* GdVO4, (100) film, about 7 Å thick: r²SCAN calculated bandgap energy 3.47 eV